Calculated properties

hausmannite (manganomanganic oxide) / r2SCAN / energy gain of the lowest magnetic state found (collinear or noncollinear) over the trial's own order 0.6 meV per magnetic atom / angle between moments on the nearest non-collinearly aligned neighbours 173 degrees / magnetisation μ₀M with spins free to rotate 0.00 T / ΔE = E(FM) − E(lowest order, noncollinear included) 85 meV per magnetic atom
TlCrO3 (Pnma) / r2SCAN / energy gain of the lowest magnetic state found (collinear or noncollinear) over the trial's own order 0.0 meV per magnetic atom / stabilisation energy of non-collinear magnetic order at fixed crystal structure 0.0 meV per magnetic atom / energy lowering from the most stable collinear to a non-collinear spin structure 0.0 meV per magnetic atom / energy gain of noncoplanar order over the lowest coplanar or collinear state 0.0 meV per magnetic atom / ΔE = E(FM) − E(lowest order, noncollinear included) 30 meV per magnetic atom / magnetisation μ₀M with spins free to rotate 0.00 T
FeBiO₄ (I4₁md) / r²SCAN+U / energy gain of the lowest magnetic state found (collinear or noncollinear) over the trial's own order 0.0 meV per magnetic atom / stabilisation energy of non-collinear magnetic order at fixed crystal structure 0.0 meV per magnetic atom / energy lowering from the most stable collinear to a non-collinear spin structure 0.0 meV per magnetic atom / energy gain of noncoplanar order over the lowest coplanar or collinear state 0.0 meV per magnetic atom / ΔE = E(FM) − E(lowest order, noncollinear included) 104 meV per magnetic atom / magnetisation μ₀M with spins free to rotate 0.00 T
Fe₄MnZnO₈ (F-43m) / r²SCAN+U / energy gain of the lowest magnetic state found (collinear or noncollinear) over the trial's own order 0.0 meV per magnetic atom / stabilisation energy of non-collinear magnetic order at fixed crystal structure 0.0 meV per magnetic atom / energy lowering from the most stable collinear to a non-collinear spin structure 0.0 meV per magnetic atom / energy gain of noncoplanar order over the lowest coplanar or collinear state 0.0 meV per magnetic atom / ΔE = E(FM) − E(lowest order, noncollinear included) 113 meV per magnetic atom / magnetisation μ₀M with spins free to rotate 1.14 T
NiFe2O4 (P4122) / r²SCAN+U / energy gain of the lowest magnetic state found (collinear or noncollinear) over the trial's own order 0.0 meV per magnetic atom / stabilisation energy of non-collinear magnetic order at fixed crystal structure 0.0 meV per magnetic atom / energy lowering from the most stable collinear to a non-collinear spin structure 0.0 meV per magnetic atom / energy gain of noncoplanar order over the lowest coplanar or collinear state 0.0 meV per magnetic atom / ΔE = E(FM) − E(lowest order, noncollinear included) 208 meV per magnetic atom / magnetisation μ₀M with spins free to rotate 0.32 T
NbFeTe₃ (P2₁/m) / r²SCAN+rVV10 / energy gain of the lowest magnetic state found (collinear or noncollinear) over the trial's own order 0.0 meV per magnetic atom / stabilisation energy of non-collinear magnetic order at fixed crystal structure 0.0 meV per magnetic atom / energy lowering from the most stable collinear to a non-collinear spin structure 0.0 meV per magnetic atom / energy gain of noncoplanar order over the lowest coplanar or collinear state 0.0 meV per magnetic atom / ΔE = E(FM) − E(lowest order, noncollinear included) 82 meV per magnetic atom / magnetisation μ₀M with spins free to rotate 0.00 T
VFeTe₃ (P2₁/m) / r²SCAN+rVV10 / energy gain of the lowest magnetic state found (collinear or noncollinear) over the trial's own order 0.0 meV per magnetic atom / stabilisation energy of non-collinear magnetic order at fixed crystal structure 0.0 meV per magnetic atom / energy lowering from the most stable collinear to a non-collinear spin structure 0.0 meV per magnetic atom / energy gain of noncoplanar order over the lowest coplanar or collinear state 0.0 meV per magnetic atom / magnetisation μ₀M with spins free to rotate 0.00 T / net moment per magnetic atom from an unconstrained noncollinear calculation 0.00 μB
FeNa₂RbO₃ (Pnma) / r²SCAN+U / energy gain of the lowest magnetic state found (collinear or noncollinear) over the trial's own order 0.0 meV per magnetic atom / stabilisation energy of non-collinear magnetic order at fixed crystal structure 0.0 meV per magnetic atom / energy lowering from the most stable collinear to a non-collinear spin structure 0.0 meV per magnetic atom / energy gain of noncoplanar order over the lowest coplanar or collinear state 0.0 meV per magnetic atom / ΔE = E(FM) − E(lowest order, noncollinear included) 163 meV per magnetic atom / magnetisation μ₀M with spins free to rotate 0.00 T